Within transition-state theory on ωB97M-V//r2SCAN+rVV10, tricarbonyl(2,3-dimethylbutadiene)ruthenium adsorbed on unpassivated a-HfO2 slab without adsorbates (1.19 nm² supercell, gas pressure 10 Pa) (remark: not checked against measurements; one patch of a glass that a learned potential made) is found to have a log10 of the equilibrium fractional coverage of the molecular (non-dissociated) precursor state at 250 °C, ignoring its reactions of -2.6.